We ran r²SCAN's bands with HSE06's correction to the gap (with spin-orbit coupling) on NdZnAsO in P4/nmm (remark: 4f levels left out) and found that its calculated band gap with spin-orbit coupling, negative for an overlap is 1.39 eV.
We ran r²SCAN's bands with HSE06's correction to the gap (with spin-orbit coupling) on Rb2Ni3S4 (rubidium nickel sulfide) in Fmmm (temperature: 600, doping: 21) and found that its calculated band gap with spin-orbit coupling, negative for an overlap is 2.27 eV.
When NaLi3TiSe4 in P-43m (temperature: 600, doping: 21) is calculated with r²SCAN's bands with HSE06's correction to the gap (with spin-orbit coupling), the calculated band gap with spin-orbit coupling, negative for an overlap is 3.14 eV.
When NiHf2S4 (nickel hafnium sulfide) in Cm (temperature: 600, doping: 21) is calculated with r2SCAN, the calculated band gap with spin-orbit coupling, negative for an overlap is 0.25 eV.
When thallium vanadium sulfide in I-43m (temperature: 600, doping: 21) is calculated with r²SCAN's bands with HSE06's correction to the gap (with spin-orbit coupling), the calculated band gap with spin-orbit coupling, negative for an overlap is 2.71 eV.